With transition-state theory on rev-vdW-DF2//r2SCAN+rVV10 (no better than guessing on published processes), we obtain for the initial uptake of bis(ethylbenzene)molybdenum after the inhibitor aniline (100 Pa; a full layer wherever it stays) on bare Mo(110) vs. amorphous Si3N4, NH2 and NH densities 4.3 and 4.3 nm⁻² (precursor partial pressure 10 Pa) (remark: this method missed its lab check on sticking probabilities; first steps on ideal surfaces, not a film's selectivity; one patch of a glass that a learned potential made; the slab has a lower form; this approach missed its lab check on selectivity; uptake on Mo(110) is rough; uptake on Si3N4 is rough) a log10 of the uptake rate on Mo(110) over that on Si3N4 (150 °C) of -7.7, a log10 of the uptake rate on Mo(110) over that on Si3N4 (250 °C) of -6.1 and a log10 of the uptake rate on Mo(110) over that on Si3N4 (350 °C) of -4.9.